formula; symmetry; case; theory; result
WCu6Sn; P4/mmm; -; PBEsol; volume 13.2 Å³ per atom
CaLaAuCu; Amm2; constrained to the CaLaPdCu lattice; MS-B86bl; "density of states within about 0.2 eV of the Fermi level 0.712 states/eV per atom; mean Fermi velocity 3.627 10⁵ m/s"
V5Ni; P2/m; -; HISS; volume 12.5 Å³ per atom
B3PAsSb; P3m1; -; PBEsol; formation energy 0.07 eV per atom
Ni2CuTi; I4/mmm; -; PBEsol; computed band gap 0.00 eV
Mg2Zr3Cu; P4/mmm; -; r²SCAN+SOC; density of states within about 0.2 eV of the Fermi level 1.056 states/eV per atom
Ba4OSe3; R-3m; -; SevenNet-l3i5 (machine-learned potential); bulk modulus 35 GPa
Ir2NiPt2; R-3m; -; PET-OMat-S (machine-learned potential); formation energy 0.00 eV per atom
Ag3TaSSe3; R3m; -; PBEsol; elastic Debye temperature 162.1 K
In6N2P3As; P3m1; -; MACE-MPA-0 (machine-learned potential); volume 23.2 Å³ per atom
YCu3AgZn2; Fmm2; -; PBEsol; volume 15.0 Å³ per atom
BaZnSi3; I-4m2; -; HSE06; formation energy -0.15 eV per atom